compound; case; theory; shortest bond length Al-O [Å]; longest bond length Al-O [Å]
chlorinated α-Al2O3(0001), with 5.1 terminal Cl and 5.1 bridging OH per nm²; "surface Al atom (bonded to 6 O; 3.6 Å below the surface's top heavy atom; one of 14 alike)"; r²SCAN+rVV10; 1.78; 1.98